DFT results

We ran r²SCAN molecular dynamics on one impact of a neutral 50 eV Ar atom on chlorinated monoclinic HfO2(-111), with 2.3 terminal Cl and 6.9 bridging Cl per nm² (incident along the normal, aimed at a point 0.1 Å from the highest Hf atom, on a line that passes 0.10 Å from Hf at the top and 1.27 Å from O 1.5 Å below the top, slab at 0 K, depths below the host's highest atom, negative above it) (remark: one trajectory, not a mean) and found that its ΔE_pot at 0.8 fs is -0.03 eV, its ΔE_pot at 5 fs is 0.04 eV, its ΔE_pot at 9.2 fs is 0.61 eV, its ΔE_pot at 13.4 fs is 2.75 eV, its ΔE_pot at 17.8 fs is 7.19 eV and its ΔE_pot at 22.7 fs is 23.75 eV.
When one impact of a neutral 25 eV Ar atom on β-Si3N4(0001) with OH and NH coverages of 6.0 and 6.0 nm⁻² (normal incidence, trajectory passing 1.51 Å from a H atom 1.1 Å above the top and 0.44 Å from a H atom 0.5 Å above the top, slab at 0 K, depth measured down from the host's highest atom, negative above it) is calculated with r²SCAN molecular dynamics (remark: one trajectory, not a mean), the ΔE_pot at 217.4 fs is 5.52 eV and the ΔE_pot at 258.2 fs is 5.39 eV.
We ran r²SCAN molecular dynamics on the recoil ejection of H2O from the surface of (0001) surface of α-quartz SiO2 bearing 9.7 geminal silanols per nm², with 0.7 HF per nm² added (single-trajectory MD, 0.7894 eV outward-normal recoil of the intact H2O, which has no covalent bonds to the surface and its O 0.68 Å below the highest atom, 1.44 nm² cell, 0 K) (remark: may be off, as the trajectory didn't conserve energy well) and found that its ΔE_pot at 17.8 fs is 0.10 eV, its ΔE_pot at 37.3 fs is 0.28 eV, its ΔE_pot at 61.3 fs is 0.45 eV and its ΔE_pot at 88.3 fs is 0.55 eV.
When the recoil ejection of O from the surface of bare bixbyite Y2O3(111) (single trajectory, topmost O bonded to 3 Y atoms of the slab and given 10.19 eV of kinetic energy along the outward normal, 1.94 nm² supercell, T = 0 K) is calculated with r²SCAN molecular dynamics, the ΔE_pot at 4.94 fs is 1.11 eV, the ΔE_pot at 10.41 fs is 3.50 eV, the ΔE_pot at 15.8 fs is 5.50 eV, the ΔE_pot at 23.86 fs is 7.09 eV, the ΔE_pot at 33.86 fs is 7.94 eV and the ΔE_pot at 43.33 fs is 8.30 eV.
When the recoil ejection of F from the surface of fluorinated bixbyite In2O3(111) with 3.4 bridging F per nm² (single trajectory, topmost F bonded to 2 In atoms of the slab and given 5.29 eV of kinetic energy along the outward normal, 1.78 nm² supercell, T = 0 K) is calculated with r²SCAN molecular dynamics (remark: the fragment may still share charge with the slab where its flight was stopped), the ΔE_pot at 7.51 fs is 0.69 eV, the ΔE_pot at 15.91 fs is 1.89 eV, the ΔE_pot at 24.12 fs is 2.77 eV, the ΔE_pot at 35.95 fs is 3.50 eV, the ΔE_pot at 50 fs is 3.84 eV and the ΔE_pot at 63.13 fs is 3.91 eV.
When one impact of a neutral 25 eV H atom on monolayer WSe2 (incidence angle 0°, b = 0.51 Å from the topmost Se and b = 1.48 Å from W 1.7 Å below the top, T_slab = 0 K, depth below the uppermost host atom, negative above) is calculated with r²SCAN molecular dynamics (remark: the pseudopotentials make the closest collision's repulsion too low; one trajectory, not a mean), the ΔE_pot at 15.5 fs is 0.16 eV and the ΔE_pot at 56 fs is 0.96 eV.
We ran r²SCAN molecular dynamics on one impact of a neutral 25 eV Ne atom on freestanding monolayer h-BN (normal incidence, aim point 0.1 Å from the highest-lying B, line–atom distances 0.10 Å (B, at top) and 1.38 Å (N, at top), 0 K, depth = distance below the highest host atom, negative when above) (remark: one trajectory, not a mean) and found that its ΔE_pot at 49.7 fs is 14.13 eV, its ΔE_pot at 89.8 fs is 12.94 eV and its ΔE_pot at 172.7 fs is 9.77 eV.
When one impact of a neutral 25 eV Ne atom on Br/Si(100)-(2×1) (two Br per dimer, one on each atom) (normal-incidence trajectory, lateral offset 0.93 Å from Br (2.1 Å above top) and 0.70 Å from Si (at top), T = 0 K, depths from the top host atom (positive into the slab)) is calculated with r²SCAN molecular dynamics (remark: one trajectory, not a mean), the ΔE_pot at 0.8 fs is 0.01 eV, the ΔE_pot at 5 fs is 0.09 eV, the ΔE_pot at 9.3 fs is 1.02 eV, the ΔE_pot at 13.7 fs is 6.72 eV, the ΔE_pot at 16.9 fs is 12.54 eV and the ΔE_pot at 19.5 fs is 11.29 eV.